formula, symmetry, case, theory, remark, result
glassy ZrF₄, -, "reaction ZrH* + F* + H2(g) → ZrH2* + HF(g) at a top Zr atom (originally bonded to 6 F), cell area 1.39 nm²", rev-vdW-DF2//r²SCAN+rVV10, not checked against measurements; one site of one small amorphous model, reaction energy of the ligand's uptake 2.11 eV
the reaction SiH3Cl* → SiH2Cl* + H* on Co/Si-terminated CoSi(100) precovered with 3.4 CO per nm², -, 1.17 nm² cell, harmonic transition-state theory on RPBE//rev-vdW-DF2, -, "log10 of the backward rate constant in s⁻¹ (300 °C, per site at unit coverages) 10.4; log10 of the reaction probability per collision from the gas (300 °C, if the layer doesn't block it) -0.1"
a shorted capacitor of polar (Pca21) Hf0.5Zr0.5O2 (001) between O-ended RuO2(100) electrodes, -, "8 cation planes thick, ordered alloy, rutile RuO2 strained to fit the film, abrupt single-domain model, polarization counted from cubic fluorite, with 1/2 O added and 1/2 H added for each outermost cation at its top interface, polarized away from the top interface", PBEsol with a finer k-mesh on r²SCAN+rVV10 geometries, the same calculation in HSE06 missed its lab check; sensitive to spin; the film became distorted at an interface, electron barrier (interface that the polarization points away from) 3.33 eV; electron barrier (interface that the polarization points toward) 1.84 eV; hole barrier (interface that the polarization points away from) 0.71 eV; hole barrier (interface that the polarization points toward) 2.20 eV
wurtzite ZnO, No. 186, "Va_Zn-Ag_Zn pair, charge -2, spin 1/2, about Cs symmetry, nucleus: Ag with 4 O at 1.97 to 2.39 Å, part of the defect and with the most spin", r²SCAN on HSE06 geometries, -, net spin on the atom (in its Voronoi cell) 0.393 electrons
Mg₃CdTe₄, No. 215, "Sn_Te center, ordered phase of the alloy, optimal growth conditions for incorporation, chemical potentials of 0 eV (Sn) and -1.03 eV (Te) relative to their elemental references", r²SCAN+rVV10 with HSE06 band edges, an unsure finite-size correction; not checked against measurements, formation energy with Fermi level at valence band top (charge +4) -0.07 eV
BN, No. 216, "Mg_B center, charge state -1", r²SCAN + T-matrix, not checked against measurements; the defect's scattering is probably a little low; a charged defect's resonance can depend on the cell's size, "lowest resonant phonon-scattering frequency (sharp or broad, from the scattering phase shifts) 9.6 THz"
fluorinated monoclinic HfO₂(1̄11) with 18.3 × 10¹⁴ F atoms/cm², -, "one impact of a neutral 25 eV Ar atom, incident at 55° from the normal, on a line that passes 1.61 Å from F 1.2 Å above the top and 1.79 Å from F 0.3 Å above the top, slab at 0 K", PBEsol on r²SCAN geometries, "not checked against measurements; one trajectory, not a mean; too near zero to tell its sign", "lasting energy change (of the relaxed slab and whatever left it, at rest, over the untouched slab and the free projectile) 0.00 eV"
reaction Cu(hfac)* → Cu(CF3C(O)CC(CF3)O)* + H* on Al/Cu-terminated θ-CuAl2(101), -, hfac: hexafluoroacetylacetonate, rev-vdW-DF2, this method puts whole depositions too far uphill, reaction energy (each species adsorbed separately) 0.55 eV
"SiH2(NEt2)2 adsorbed on Ge(100)-(2×1), with one OH and one H on each dimer, and every OH on the same side of the row", -, "coverage 0.39 per nm², reacted: split into SiC8H22N2O (with OH from the surface, unbound) and H (on Ge), 1 Si-H bond opened", rev-vdW-DF2//r²SCAN+rVV10, not checked against measurements; other products may be lower, reactive adsorption energy from the gas (negative if exothermic) -1.66 eV
amorphous InGaZnO₄ with a low mass density of 5.24 g cm⁻³, -, "O atom (bonded to 2 In and 1 Zn; 2.94 Å from the defect) at an O vacancy holding two H (charge 0; as two H on metals; the missing O was bonded to 1 In, 1 Ga and 1 Zn; nearest metals Ga at 1.7 Å, Zn at 2.0 Å, In at 2.6 Å, Zn at 3.0 Å and In at 3.6 Å)", HSE06 on r²SCAN geometries, "such values missed their lab check; a learned potential made the glass; includes a lasting rearrangement of the glass; the sign means little, as η is near 1", quadrupole coupling C_Q of ¹⁷O -6.34 MHz
HfZrO₄, No. 7, "C_O center, at an O site coordinated by 2 Hf and 2 Zr (mean distance 2.19 Å), magnetic moment 0 μB in charge state +2 and 1 μB in charge state +1, metastable configuration in charge state +1", DD-r²SCAN, "it has rearranged away from the named sites; one charge is never the lowest (negative U); from an extrapolated curve; such barriers missed their lab check, and real ones can be far lower", classical capture barrier from the configuration-coordinate curves (electron capture at charge +2) 0.08 eV
non-crystalline Ga-Zn oxide of metal composition Ga:Zn = 1:5, -, O atom (of those within 4 Å) whose 1s level changes most at an O vacancy holding one H (charge +1), HSE06 on r²SCAN geometries, such values missed their lab check; a learned potential made the glass; some sites include a lasting rearrangement of the glass, size of the quadrupole coupling C_Q of ¹⁷O (mean over 22 sites) 4.07 MHz; size of the quadrupole coupling C_Q of ¹⁷O (lowest of 22 sites) 1.77 MHz; size of the quadrupole coupling C_Q of ¹⁷O (highest of 22 sites) 6.31 MHz; scatter (1σ) of the size of the quadrupole coupling C_Q of ¹⁷O (over 22 sites) 1.30 MHz; size of the quadrupole coupling C_Q of ¹⁷O (mean over the 7 sites where it's bonded to 1 Ga and 2 Zn) 5.25 MHz; size of the quadrupole coupling C_Q of ¹⁷O (mean over the 7 sites where it's bonded to 1 Ga and 3 Zn) 2.97 MHz